We ran r2SCAN+U, scaled to measurement on LiBa₃Zn₄ScSi₄TeO₂₀ (C2) and found that its Mn²⁺ emission energy (r2SCAN+U) is 2.15 eV.
When the (101̄0) surface of zirconium nickel antimonide Zr₆NiSb₂ (P6̄2m) (NSP calculation) is calculated with DFT-r2SCAN, the E_vac − EF is 3.90 eV.
When the (001) surface of Sr2GaN (Cmcm) is calculated with DFT-r2SCAN, the E_vac − EF is 2.31 eV.
We ran r2SCAN+rVV10 with independent particles and G0W0's gap on the barium tin oxide BaSn₃O₄ (P6̄2c) (gap: G0W0, wavelength: 589, thickness: 500) and found that its polarization anisotropy of the absorption onset is 0.13 eV, its linear absorption coefficient at a wavelength of 589 nm is 0.00 per μm, its maximum theoretical power conversion efficiency (PCE) of a solar absorber layer 500 nm thick is 3.8 %, its high-frequency dielectric constant ε∞ in the independent-particle approximation is 5.15 and its Abbe number (νd) is 12.2.